Calculated properties

a-Al2O3 with 7.2 F/nm², ligand transfer F* + SiCl3(CH3) → Cl* + SiFCl2(CH3), which hands Cl to a top Al atom (originally bonded to 2 O and 2 F), lateral cell area of 1.11 nm²
functional: r2SCAN+rVV10
remark: one patch of a glass that a learned potential made; the surface is metastable, as it has a lower form
length of the new Cl-Al bond in the product: 2.08 Å

AlOF in the amorphous phase, ligand transfer F* + BCl3 → Cl* + BFCl2, which hands Cl to a top Al atom (originally bonded to 4 F and 2 O), lateral cell area of 1.39 nm²
functional: r2SCAN+rVV10
remark: one site of one small amorphous model; the starting site has a lower form
length of the new Cl-Al bond in the product: 2.60 Å

six-coordinate site of α-AlF3(01-12), ligand transfer F* + SiCl4 → Cl* + SiFCl3, which hands Cl to a top Al atom (originally bonded to 6 F), lateral cell area of 1.92 nm²
functional: r2SCAN+rVV10
length of the new Cl-Al bond in the product: 2.14 Å